First-principles data

1. barium tantalum vanadium oxide Ba4Ta3VO12 (No. 229): r2SCAN+U magnitude of the V spin magnetic moment with spin-orbit coupling 2.03 μ_B, total spin moment (SOC included) 2.05 μB per formula unit